Simulation summary

Calculations on ordered Hf0.25Ti0.75Si2 [C222, No. 21] with PBE yield an average distance d_avg from Hf to the 10 nearest atoms of 2.757 Å.

Calculations on HfZr3Ge4Si4 [C222, No. 21] with PBEsol yield an average distance d_avg from Hf to the 10 nearest atoms of 2.838 Å.